Simulation summary

Mg6NiMnO8 (No. 123); r²SCAN+U; phonon cutoff frequency: 692 cm⁻¹; highest zone-center longitudinal optical phonon frequency: 681 cm⁻¹; mean phonon frequency: 369 cm⁻¹; Debye temperature θ_D from the average phonon frequency: 708 K; max. phononic bandgap width: 0 cm⁻¹; ZPVE: 68.6 meV/atom
NaBeB3O6 (Pna21), electrons; HSE06 + spin-orbit coupling; absolute Seebeck coefficient S(T = 600 K) at doping level N = 1e+18 cm⁻³: -522 μV/K; absolute Seebeck coefficient S(T = 600 K) at doping level N = 1e+19 cm⁻³: -325 μV/K; absolute Seebeck coefficient S(T = 600 K) at doping level N = 1e+20 cm⁻³: -143 μV/K
Co21Sn2B6 (No. 225); r2SCAN; pressure coefficient of the highest-frequency mode: 5.5 cm-1/GPa; Gruneisen parameter of the highest phonon mode: 2.05; bulk modulus of elasticity: 210 GPa
MgAl2Se4 (No. 166); r²SCAN+rVV10; direction-averaged coefficient of linear thermal expansion (CLTE) at 300 K: 8.7 10⁻⁶/K; mean CLTE, 300 K to 1000 K: 9.4 10⁻⁶/K; mean linear CTE at 300 K (full QHA): 9.3 10⁻⁶/K; mean Gruneisen coefficient γ(300 K): 0.54; thermal pressure coefficient at 300 K: 0.84 MPa/K; relative volume increase due to zero-point motion: 0.45 % of volume